When the gas-phase dissociative electron attachment e⁻ + GeMe3(NH2) → GeMe2(NH2) + CH3⁻ is calculated with CCSD(T)//ωB97X-D3(BJ) (remark: not checked against measurements), the thermodynamic energy threshold E_thr at 0 K is 3.33 eV.

We ran r²SCAN with semicore states on a Ga atom (bonded to 4 O at 1.81 to 1.89 Å) in non-crystalline In–Ga–Zn oxide with [In]:[Ga]:[Zn] = 1:1:2 (undefected host, quenched structure no. 5) (remark: such values missed their lab check; a learned potential made the glass) and found that its ⁷¹Ga quadrupole coupling constant (C_Q) is -12.9 MHz.

We ran PBE0-D3(BJ)/SMD//B3LYP-D4 with no outer waters on the reaction of [Sb(OH)4]⁻ with C3H4O4 in water to give [Sb(C3H2O4)(OH)2(H2O)]⁻ and H2O (ligand, in any protonation state: malonate) (remark: not checked against measurements, and ωB97M-V/SMD's mean absolute error on binding constants is 8.1 log units) and found that its common logarithm of the reaction equilibrium constant at 25 °C is 11.1.

When bis(cyclopentadienyl)ruthenium adsorbed on a full inhibitor layer of acetic acid (bound by AcOH + OH* → C2H3O2* + H2O; 0.7 per nm²) on methylated amorphous SiO2 with 2.8 Si-CH3/nm² and 1.4 OH/nm² (model of SiOCH) (A = 1.45 nm², P = 10 Pa) is calculated with transition-state theory on optB88-vdW//r²SCAN+rVV10 (remark: not checked against measurements; one patch of a glass that a learned potential made; the slab may have a lower form; with estimated vibrations), the log10 of the equilibrium fractional coverage of the molecular (non-dissociated) precursor state at 250 °C, ignoring its reactions is -6.2.